Simulation summary

r²SCAN predicts that Cu2ZnSiSeS3 [No. 7] has a bulk modulus B of 82 GPa.

GGA-PBEsol gives ZnTi5N6 [No. 12] a bulk modulus B of 282 GPa.

r²SCAN predicts that Fe2NiAl [No. 216] has a bulk modulus B of 181 GPa.

r²SCAN gives Sc3As2Se [No. 71] a bulk modulus B of 90 GPa.

GGA-PBEsol predicts that Y2ZrN3 [No. 164] has a bulk modulus B of 204 GPa.

r²SCAN predicts that Ca3La2Sb3O14 [No. 12] has a bulk modulus B of 141 GPa.

r²SCAN gives Ba4FeIrO8 [No. 65] a bulk modulus B of 103 GPa.

r²SCAN predicts that NbSbO5 [No. 15] has a bulk modulus B of 203 GPa.

r2SCAN+rVV10 predicts that BeZnSn2As4 [No. 82] has a bulk modulus B of 67 GPa.

r²SCAN gives Zr2SiSb3 [No. 11] a bulk modulus B of 95 GPa.

r²SCAN predicts that strontium pyroniobate [No. 36] has a bulk modulus B of 110 GPa.

r2SCAN+rVV10 predicts that BaCdBi2 [I4/mmm] has a bulk modulus B of 36 GPa.

r²SCAN gives ZrCu2Cd [Fm-3m] a bulk modulus B of 127 GPa.

r²SCAN predicts that Ca3Al2P4 [C2/c] has a bulk modulus B of 62 GPa.

r2SCAN+rVV10 predicts that SrAs2S4 [No. 1] has a bulk modulus B of 25 GPa.

GGA-PBEsol gives Ti5Te4 [No. 87] a bulk modulus B of 78 GPa.

r2SCAN+rVV10 predicts that α-BaZr(PO4)2 [No. 12] has a bulk modulus B of 61 GPa.

r²SCAN gives Sc11Ni4Al9 [No. 65] a bulk modulus B of 92 GPa.

r²SCAN gives Sc2RuSi2 [C2/m] a bulk modulus B of 129 GPa.

r²SCAN predicts that ZrNb3Al2C2 [P3m1] has a bulk modulus B of 171 GPa.

r²SCAN predicts that Sc2N [No. 141] has a bulk modulus B of 120 GPa.

r²SCAN gives AGGS [No. 82] a bulk modulus B of 40 GPa.

r2SCAN+rVV10 gives In3AsSe3 [No. 8] a bulk modulus B of 33 GPa.

r2SCAN+rVV10 gives Tb3As2S [No. 12] a bulk modulus B of 91 GPa.

r2SCAN+rVV10 gives Ba5In4Te4S7 [Imm2] a bulk modulus B of 37 GPa.

r²SCAN gives Lu3Sb5O12 [No. 217] a bulk modulus B of 77 GPa.

r²SCAN gives Zr4RhGa [No. 97] a bulk modulus B of 126 GPa.

r2SCAN+rVV10 predicts that o'-P2O5 [Pnma] has a bulk modulus B of 49 GPa. In experiments on P2O5 (amorphous), the bulk modulus is 25.3 GPa.

r2SCAN+rVV10 gives GaSb2Te [No. 123] a bulk modulus B of 58 GPa.

GGA-PBEsol predicts that LaCd2 [No. 191] has a bulk modulus B of 53 GPa.

r2SCAN+rVV10 gives AgCl2 [P-1] a bulk modulus B of 20 GPa.

r²SCAN predicts that Nd6IrO12 [R-3] has a bulk modulus B of 140 GPa.